Task: estimate the r2SCAN+rVV10 result for Ga2ZnSiAs4 (P-42m).
Answer: crystallographic density D_x 5.06 g/cm^3 and cohesive energy E_c 3.43 eV/atom